[HSE06 ΔSCF on r2SCAN geometries] amorphous ternary oxide containing indium and gallium in a mole ratio of 1 to 5, O atom (neighbours Ga at 1.86 Å (which has 4 O), Ga at 1.91 Å (4 O), Ga at 1.94 Å (4 O); 2.72 Å from the defect) at an O vacancy with one H 3.0 Å away (charge -1; as H on metal; the missing O was bonded to 3 Ga; the metals nearest to the vacant site are Ga at 1.4 Å, Ga at 1.7 Å, Ga at 2.2 Å, Ga at 3.5 Å and Ga at 3.5 Å) (remark: not checked against measurements; a learned potential made the glass; metals trap two of the electrons, and in HSE06 such forms are almost never as stable as charge +1; includes a lasting rearrangement of the glass; without the cell's charged background, about 0.2 eV higher per unit of positive charge): O 1s chemical shift in binding energy, referenced to the average of all O sites in the defect-free film = 0.99 eV
[LAK ΔSCF on r2SCAN geometries] Ga2O3 with an amorphous structure, O atom (neighbours Ga at 1.83 Å (which has 4 O), Ga at 1.85 Å (4 O); 3.94 Å from the defect) at an O vacancy holding one H (charge -1; as H on metal; the missing O was bonded to 3 Ga; nearest metals Ga at 1.4 Å, Ga at 1.7 Å, Ga at 2.1 Å, Ga at 3.1 Å and Ga at 3.5 Å) (remark: not checked against measurements; a learned potential made the glass; metals trap two of the electrons; without the cell's charged background, about 0.2 eV higher per unit of positive charge): O 1s chemical shift in binding energy, referenced to the average of all O sites in the defect-free film = -0.51 eV